First-principles data

CaLaN4 (space group C2) by DFT-PBEsol => electrical resistivity at 300 K 21 micro-ohm cm
ScSbTe (space group P4/nmm), on the lattice of ScSbSe by DFT-r2SCAN => electrical resistivity at 300 K 15 micro-ohm cm
WMo2C3 (space group Amm2) by DFT-PBEsol => electrical resistivity at 300 K 9 micro-ohm cm
ZnZr3N4 (space group I4/mmm) by DFT-PBEsol => electrical resistivity at 300 K 26 micro-ohm cm
Zr3Cu4Si2 (space group P-62m) by DFT-PBEsol (remark: doubtful) => electrical resistivity at 300 K 80 micro-ohm cm
In2AlNSb2 (space group P3m1) by DFT-PBEsol => electrical resistivity at 300 K 108 micro-ohm cm
Ag3PdCu2Sn2 (space group Amm2) by DFT-r2SCAN => electrical resistivity at 300 K 17 micro-ohm cm
WRuNi2 (space group I-4m2) by DFT-PBEsol => electrical resistivity at 300 K 20 micro-ohm cm